Simulation summary

At the r2SCAN+rVV10 level, tetragonal BaY2O2 (space group I4/mmm) shows a B_0 of 36 GPa.
At the r2SCAN meta-GGA level, tetragonal FeSn4 (space group P4/mmm) shows a B_0 of 60 GPa.